DFT results

| Formula | Case | Theory | Remark | Scatter (1σ) of the core-level O 1s binding-energy shift (over 7 sites) [eV] |
|---|---|---|---|---|
| amorphous form of In₂O₃ | hydroxyl's O at an O vacancy holding two H (charge +2) | r2SCAN ΔSCF | a learned potential made the glass | 0.44 |